First-principles data

| formula | space group | system | functional | remark | result |
|---|---|---|---|---|---|
| Y2InGaO6 | R3, no. 146 | at the lattice parameters of Sc2InGaO6 | PBEsol | without LO-TO splitting | highest phonon wavenumber at q = 0 (without LO–TO splitting) 714 cm⁻¹ |
| HfZrGe2O8 | P2, no. 3 | at the lattice parameters of HfZrTi2O8 | PBE | - | mean NN distance 1.957 Å; mean distance d_avg of the 6 nearest atoms from the Ge site 1.973 Å |